DFT results

We ran PBEsol on r2SCAN geometries on molybdenum diffusing by the vacancy mechanism in zirconium diboride (ZrB$_{2}$) (P6/mmm, no. 191) (on Zr's site, paired with a vacancy of Zr) and found that its transition-state molybdenum magnetic moment is 0.05 Bohr magnetons.
When the reaction Ir(EtCp)* → Ir(cyclo[C(CHCH3)CHCHCHCH])* + H* on Ir(211) is calculated with optB88-vdW//rev-vdW-DF2 (remark: the same calculation in rev-vdW-DF2 missed its lab check), the E$_{a}$ from the adsorbed reactant is 0.65 eV.
When the gas-phase dissociation AlBr3(NCMe) → AlBr3 + MeCN (NCMe: acetonitrile) is calculated with ωB97M-V//ωB97X-D3(BJ) (remark: not checked against measurements), the BDE at 0 K is 1.18 eV.
We ran r²SCAN on an O atom (bonded to 1 In and 2 Ga; 3.30 Å from the defect) at an O vacancy (charge 0; the missing O was bonded to 3 In and 1 Ga; nearest metals Ga at 1.6 Å, In at 1.8 Å, In at 2.4 Å, In at 2.7 Å and In at 3.4 Å) in amorphous mixed oxide of indium, gallium and zinc in the atomic proportions 3:1:1 (remark: such values missed their lab check; a learned potential made the glass) and found that its oxygen-17 quadrupolar coupling C_Q is 5.57 MHz and its electric field gradient asymmetry parameter is 0.33.
When the reaction P=O + H2O → P(OH)-OH of one molecule with one P=O bond in phosphosilicate glass (P/Si molar ratio 0.125, simulated as Si$_{32}$P$_{4}$O$_{74}$) (at one 1.45 Å bond picked as typical, with the attacked P bonded to O at 1.45, O at 1.57, O at 1.57 and O at 1.58 Å, and the double bond's O to 1 P, at the transition state) is calculated with r2SCAN+rVV10 (remark: the glass is a bond-switching model), the imag. freq. (rest of host fixed) is 984 1/cm, the distance from the attacked P to the double bond's O is 1.54 Å, the P–O_mol distance at the attacked P is 2.03 Å, the distance d(O–H) between the molecule's O and the H being transferred is 1.31 Å and the distance from the double bond's O to the transferred H is 1.14 Å.
When the band of the antisymmetric Hf-O stretch of OH bonded to Hf (one mode per cell) at the reacting site before the step Hf-O-H* + SiH3(NiPr2) → Hf-O-SiH3* + HNiPr2 (earlier: HfCl4 binds at O-H and loses Cl as HCl, then H2O replaces the grafted group's Cl with OH, releasing HCl (three times)) on α-cristobalite SiO2(101) with 4.9 single silanols per nm² (1.6 nm² cell) is calculated with GGA-PBEsol (remark: not checked against measurements; less sure, as it couples to atoms that were held), the infrared band strength per cell for out-of-plane polarisation is 1.3 km/mol.
When intermediate IM1 of aqueous-phase Si-N bond hydrolysis facilitated by H$_{2}$SO$_{4}$ in the Si3N4 model cluster Si(NH$_{2}$)$_{3}$-NHSiH$_{3}$ (3 further explicit waters, etchant at 1 mol/L, its parts already together, associative path; at this point: adduct) is calculated with ωB97M-V/SMD//B3LYP-D4, the Wiberg bond order between the central Si and the leaving N is 0.80, the intrinsic atomic orbital partial charge on the central silicon atom is 1.73 e, the IAO charge on the leaving N is -1.18 e and the Wiberg bond index of the newly formed Si–O bond is 0.45.
We ran r2SCAN+rVV10 with HSE06 band edges on iron incorporated on the molybdenum sublattice in rhombohedral molybdenum disulfide (remark: a further charge may be stable; a charge may not be stable; this method missed its lab check) and found that its lowest charge state that is stable is -2 e.
We ran LAK on r2SCAN geometries on an H atom (of a hydroxyl; nearest O at 0.970 and 2.29 Å; its O has Zn at 2.00 Å (which has 4 O), Zn at 2.06 Å (4 O), Zn at 2.08 Å (4 O)) at interstitial H (charge -1; as a hydroxyl; nearest metals Zn at 2.4 Å, Ga at 2.5 Å, Zn at 2.5 Å, Zn at 2.5 Å and Ga at 3.0 Å) in amorphous Ga-Zn oxide (Ga:Zn = 1:2) (remark: such values missed their lab check, which had only other elements; a learned potential made the glass; metals trap two of the electrons, and in HSE06 such forms are almost never as stable as charge +1) and found that its ²H NMR quadrupolar coupling parameter C_Q is 0.287 MHz and its electric field gradient asymmetry parameter is 0.04.
When the F⁻ + ZnCl dissociation channel of isolated ZnFCl⁻ is calculated with ωB97M-V//ωB97X-D3(BJ) (remark: not checked against measurements), the reaction energy for dissociation at 0 K is 2.83 eV.
We ran r²SCAN on a Ga atom (neighbours O at 1.82, 1.84 and 1.86 Å; nearest metal Ga at 2.91 Å; 1.68 Å from the defect) with the most spin in its sphere at an O vacancy (charge +1; the missing O was bonded to 2 Ga and 1 Zn; nearest metals Ga at 1.7 Å, Ga at 1.8 Å, Zn at 2.2 Å, Zn at 3.0 Å and Ga at 3.0 Å) in amorphous Ga-Zn oxide (Ga:Zn = 2:1) (remark: a learned potential made the glass; this form is never the stable one in HSE06) and found that its N$_{s}$↑ − N$_{s}$↓ in the atom's PAW sphere is 0.077 electrons, its atomic p spin population (PAW sphere) is 0.098 electrons and its d-orbital spin population in the atom's PAW sphere is 0.008 electrons.
We ran r2SCAN + SOC on CsCl-type PbLi (remark: not checked against measurements; the phonons aren't converged; the lattice has imaginary phonons at 295 K in one or more functionals) and found that its product of bulk resistivity and electron mean free path, ρ₀λ, for constant mean free path is 10.4 ×10⁻¹⁶ Ω m².
When the silicon self-interstitial in palladium silicide (Pd$_{2}$Si) (P$\bar{6}$2m, no. 189) is calculated with GGA-PBEsol (remark: the same calculation in r2SCAN missed its lab check on diffusion in compounds; the crystal distorts easily, so it may depend on the cell), the migration energy E$_{m}$ (∥ c) is 0.00 eV and the activation enthalpy for diffusion parallel to c, ΔH$_{f}$ + ΔH$_{m}$, at stoichiometry and 300 °C is 0.75 eV.
We ran r²SCAN on an O atom (bonded to 1 In and 2 Ga at 1.90 to 2.21 Å) in amorphous In-Ga-Zn oxide (In:Ga:Zn = 3:2:1) (defect-free, quenched sample 2) (remark: such values missed their lab check; a learned potential made the glass) and found that its oxygen-17 quadrupolar coupling C_Q is 6.16 MHz and its electric field gradient asymmetry parameter is 0.33.
When an O atom (bonded to 4 Zn; 2.90 Å from the defect) at an O vacancy (charge 0; the missing O was bonded to 1 In and 3 Zn; nearest metals Zn at 1.6 Å, Zn at 1.7 Å, In at 2.2 Å, Zn at 2.6 Å and Zn at 3.1 Å) in In-Zn-O in the amorphous phase (In:Zn at. ratio 1:5) is calculated with r²SCAN (remark: such values missed their lab check; a learned potential made the glass), the oxygen-17 quadrupolar coupling C_Q is -2.10 MHz and the electric field gradient asymmetry parameter is 0.85.
We ran optB88-vdW//rev-vdW-DF2 on the surface dissociation step CHNH* + * → HCN* + H* on Al/Co-terminated CoAl(110) (remark: not checked against measurements) and found that its ΔE of reaction with adsorbates at infinite separation is -0.40 eV.
When an O atom (bonded to 1 In, 1 Ga and 1 Zn; 2.92 Å from the defect) at an O vacancy (charge 0; the missing O was bonded to 1 In, 2 Ga and 1 Zn; nearest metals In at 1.4 Å, Ga at 1.8 Å, Zn at 2.5 Å, Ga at 2.5 Å and Ga at 3.5 Å) in amorphous mixed oxide of indium, gallium and zinc in the atomic proportions 1:2:1 is calculated with LAK on r2SCAN geometries (remark: such values missed their lab check; a learned potential made the glass), the oxygen-17 quadrupolar coupling C_Q is 4.03 MHz.
We ran ωB97M-V/SMD//B3LYP-D4 on the aqueous cleavage of the Ge-Ge bond of GeH2(OH)-GeH3 (a cluster model of germanium) by HF2⁻ (3 further explicit waters, etchant at 1 mol/L, direct path with no adduct) (remark: this method missed its lab check) and found that its electronic energy of the reactant complex relative to the isolated reactants is -31.2 kJ mol⁻¹, its E$_{el}$(INT, bond broken, new group on the center) − E$_{el}$(separated reactants) is 61.0 kJ mol⁻¹, its electronic energy of the hydrogen-transfer transition state (TS2) referenced to the infinitely separated reactants is 68.8 kJ mol⁻¹ and its electronic energy change from the isolated reactants to the product complex is -56.4 kJ mol⁻¹.
We ran HSE on an oxygen divacancy in disilicon dinitride oxide (Si$_{2}$N$_{2}$O) (Cmc2$_{1}$, no. 36) (charge -1, spin 1/2, about Cs symmetry, nucleus: O with 2 Si at 1.63 Å, 3.62 Å from the atom with the most spin) and found that its a$_{iso}$(¹⁷O) is -2.22 MHz, its anisotropic part b of the ¹⁷O hyperfine interaction (A∥ = a$_{iso}$ + 2b) is -0.51 MHz, its quadrupolar coupling constant χ of oxygen-17 is -5.14 MHz, its asymmetry parameter η is 0.14, its N↑ − N↓ in the atom's Voronoi cell is 0.005 electrons and its PAW-sphere p spin population of the atom is 0.002 electrons.
When HF-assisted hydrolysis of the Si–O bond in the SiO$_{2}$ cluster model Si(OSiH$_{3}$)$_{2}$(OH)-OSiH$_{3}$ in aqueous solution (3 further explicit waters, etchant at 1 mol/L, associative path) is calculated with ωB97M-V/C-PCM//B3LYP-D4 (remark: this method missed its lab check), the relative Gibbs energy of the pre-reactive complex (25 °C, separated reactants as zero) is 30.8 kJ mol⁻¹, the ΔG$_{TS1}$ relative to the sum of the isolated reactants (Si–O bond making, T = 25 °C) is 63.1 kJ mol⁻¹, the relative Gibbs energy of the intermediate adduct (25 °C, separated reactants taken as zero) is 63.9 kJ mol⁻¹, the relative Gibbs energy of TS2 at 25 °C (Si-O cleavage and 2 H transfers, separated reactants set to zero) is 96.0 kJ mol⁻¹ and the G$_{rel}$ of the product complex (25 °C, reference: infinitely separated reactants) is 49.7 kJ mol⁻¹.
We ran CCSD(T)//ωB97X-D3(BJ) on the gas-phase dissociation SbCl3(NH3) → SbCl2(NH3) + Cl (remark: not checked against measurements) and found that its BDE at 0 K is 3.45 eV.
When BF(OH)$_{3}$⁻ (aq) (tetrahedral, singlet) is calculated with B3LYP-D4/C-PCM with no outer waters, the B–F bond distance is 1.479 Å and the B–O(hydroxo) bond length is 1.460 Å.
When the asymmetric 90.0° tilt grain boundary about [110], (-1 1 0)/(0 0 -1) in CsCl-type NiAl is calculated with RPBE (remark: not checked against measurements), the excess energy of the grain boundary per unit area is 1.05 J m-2.
We ran r2SCAN+rVV10 on Mg on Ge's site in cristobalite-like GeSe2 (I-42d) and found that its Bader charge on Mg for defect charge state q = 0 is 1.65 e and its Bader charge on Mg for defect charge state q = -2 is 1.63 e.